Calculated properties

GGA-PBEsol run on In2NAs (No. 160), (11-20) surface, 5.8 Å film finished: VBM depth below vacuum = 4.84 eV
r²SCAN run on Mo3InSe3 (No. 176), (0001) surface, 11.1 Å film finished: work function Φ = 4.53 eV